Computed values

compound; symmetry; theory; result
Sr4CaTe5; I4/mmm; r²SCAN+rVV10; "mean Bader basin volume (Sr) 20.4 Å³; mean Bader basin volume (Ca) 15.8 Å³; mean Bader basin volume (Te) 52.7 Å³"
Ca3Au4Ge4; Immm, orthorhombic; r2SCAN; "mean Bader basin volume (Ca) 14.3 Å³; mean Bader basin volume (Au) 26.8 Å³; mean Bader basin volume (Ge) 22.1 Å³"
Mg4AuSn3; P4/mmm, tetragonal; r2SCAN; "mean Bader basin volume (Mg) 7.3 Å³; mean Bader basin volume (Au) 33.3 Å³; mean Bader basin volume (Sn) 37.8 Å³"
Mg3CrH7; Cmcm, orthorhombic; r2SCAN; "mean Bader basin volume (Mg) 6.0 Å³; mean Bader basin volume (Cr) 12.2 Å³; mean Bader basin volume (H) 10.1 Å³"
C3H2F3N3S; P21/c, monoclinic; r²SCAN+rVV10; "mean Bader basin volume (C) 5.9 Å³; mean Bader basin volume (H) 2.6 Å³; mean Bader basin volume (N) 14.8 Å³; mean Bader basin volume (S) 25.9 Å³; mean Bader basin volume (F) 15.2 Å³"
Ra2CrF6; Cmce, orthorhombic; r²SCAN+U; "mean Bader basin volume (Ra) 26.9 Å³; mean Bader basin volume (Cr) 10.5 Å³; mean Bader basin volume (F) 14.4 Å³"
La3As2O7Br; P42/mnm, tetragonal; r2SCAN; "mean Bader basin volume (La) 18.7 Å³; mean Bader basin volume (As) 19.4 Å³; mean Bader basin volume (O) 14.1 Å³; mean Bader basin volume (Br) 37.0 Å³"
ordered NaIn0.5Al0.5S2; I-4, tetragonal; r²SCAN+rVV10; "mean Bader basin volume (Na) 10.2 Å³; mean Bader basin volume (In) 18.6 Å³; mean Bader basin volume (Al) 5.2 Å³; mean Bader basin volume (S) 36.7 Å³"
Sr3Pd2Zn; Pnma, orthorhombic; r2SCAN; "mean Bader basin volume (Sr) 23.0 Å³; mean Bader basin volume (Pd) 40.4 Å³; mean Bader basin volume (Zn) 23.5 Å³"
Ce3TaO6Br3; P63/m; r²SCAN+U; "mean Bader basin volume (Ce) 17.1 Å³; mean Bader basin volume (Ta) 9.3 Å³; mean Bader basin volume (O) 12.1 Å³; mean Bader basin volume (Br) 28.2 Å³"
Pd7AgAu4; P-1, triclinic; r2SCAN; "mean Bader basin volume (Pd) 15.3 Å³; mean Bader basin volume (Ag) 15.0 Å³; mean Bader basin volume (Au) 17.2 Å³"
CsLiPdF6; P312, trigonal; r2SCAN; "mean Bader basin volume (Cs) 36.5 Å³; mean Bader basin volume (Li) 3.0 Å³; mean Bader basin volume (Pd) 10.4 Å³; mean Bader basin volume (F) 15.7 Å³"
HfNb2Ir; F-43m; r2SCAN; "mean Bader basin volume (Hf) 13.4 Å³; mean Bader basin volume (Nb) 15.9 Å³; mean Bader basin volume (Ir) 23.9 Å³"
Ag3Zn4; P63/m, hexagonal; r2SCAN; "mean Bader basin volume (Ag) 17.6 Å³; mean Bader basin volume (Zn) 13.7 Å³"
Na3AmI6; C2, monoclinic; r²SCAN+rVV10; "mean Bader basin volume (Na) 10.0 Å³; mean Bader basin volume (Am) 22.3 Å³; mean Bader basin volume (I) 53.9 Å³"
V5Mo2Ir; I4/mmm; r2SCAN; "mean Bader basin volume (V) 10.8 Å³; mean Bader basin volume (Mo) 17.3 Å³; mean Bader basin volume (Ir) 21.7 Å³"
La2Cu2AsO2Te; P4mm; r2SCAN; "mean Bader basin volume (La) 19.9 Å³; mean Bader basin volume (Cu) 14.4 Å³; mean Bader basin volume (As) 25.6 Å³; mean Bader basin volume (O) 13.4 Å³; mean Bader basin volume (Te) 34.6 Å³"
ordered Sn0.5Ge0.5O2; I41md, tetragonal; r2SCAN; "mean Bader basin volume (Sn) 9.6 Å³; mean Bader basin volume (Ge) 6.3 Å³; mean Bader basin volume (O) 12.1 Å³"
Ca4Sb3; I-43d, cubic; r²SCAN+rVV10; "mean Bader basin volume (Ca) 15.3 Å³; mean Bader basin volume (Sb) 49.4 Å³"
Cu5Zn7In; Imm2, orthorhombic; r2SCAN; "mean Bader basin volume (Cu) 12.9 Å³; mean Bader basin volume (Zn) 13.7 Å³; mean Bader basin volume (In) 19.9 Å³"
TaVW; Imma; r2SCAN; "mean Bader basin volume (Ta) 16.4 Å³; mean Bader basin volume (V) 11.5 Å³; mean Bader basin volume (W) 20.3 Å³"
LaMg5In7; Imm2, orthorhombic; r2SCAN; "mean Bader basin volume (La) 26.9 Å³; mean Bader basin volume (Mg) 7.9 Å³; mean Bader basin volume (In) 35.9 Å³"
Nb6W5Fe; Immm; r2SCAN; "mean Bader basin volume (Nb) 14.4 Å³; mean Bader basin volume (W) 19.4 Å³; mean Bader basin volume (Fe) 14.8 Å³"
Ba4Ag3Ga; Pmm2, orthorhombic; r2SCAN; "mean Bader basin volume (Ba) 34.1 Å³; mean Bader basin volume (Ag) 38.3 Å³; mean Bader basin volume (Ga) 38.0 Å³"